{"formula": "W2C", "sg": "P-31m", "case": "N substituting for C (site 2 of 2), 1 in 9", "xc": "GGA-PBE", "average DOS within approximately ±0.4 eV of the Fermi level [states/eV per atom]": 0.557}
{"formula": "AlTaCSi", "sg": "R3m", "xc": "GGA-PBE", "average DOS within approximately ±0.4 eV of the Fermi level [states/eV per atom]": 0.282}
{"formula": "Ni2Al5", "sg": "P63/mmc", "case": "neutral N interstitial, 28-atom cell", "xc": "GGA-PBEsol", "average DOS within approximately ±0.4 eV of the Fermi level [states/eV per atom]": 0.342}
{"formula": "HfNbSnS6", "sg": "P3m1", "case": "substitutional tantalum on the hafnium site (Ta_Hf), 1/4 substitution", "xc": "PBE+D3(BJ)", "average DOS within approximately ±0.4 eV of the Fermi level [states/eV per atom]": 0.298}
{"formula": "ZrTi2N3", "sg": "P-3m1", "xc": "rSCAN", "average DOS within approximately ±0.4 eV of the Fermi level [states/eV per atom]": 0.362}
{"formula": "In2GaAs2Sb", "sg": "P3m1", "xc": "SCAN", "average DOS within approximately ±0.4 eV of the Fermi level [states/eV per atom]": 0.083}
{"formula": "NbWS2Te2", "sg": "P3m1", "case": "Bi substituting for Te (next to 3 Nb), 25% Bi", "xc": "LDA", "remark": "doubtful", "average DOS within approximately ±0.4 eV of the Fermi level [states/eV per atom]": 0.419}
{"formula": "HfZr5N6", "sg": "C2/m", "case": "substitutional fluorine on the nitrogen site (F_N) (next to 2 Hf and 4 Zr), 16.7% F doping", "xc": "GGA-PBEsol", "average DOS within approximately ±0.4 eV of the Fermi level [states/eV per atom]": 0.373}